Calculated properties

When Ag1 Ga1 S1 Te1 (Cc, #9) is calculated with DFT (r2SCAN), the heat of formation is -0.46 eV/atom.
We ran DFT (r2SCAN) on Ag1 Ca2 N1 (Cmcm, #63) and found that its heat of formation is -0.71 eV/atom.
When Sc2AsSe (R-3m) is calculated with DFT (r2SCAN), the heat of formation is -1.76 eV/atom.
We ran hybrid DFT (HSE06) on Mo1 O6 Pb3 (P21/m, #11) and found that its heat of formation is -1.49 eV/atom.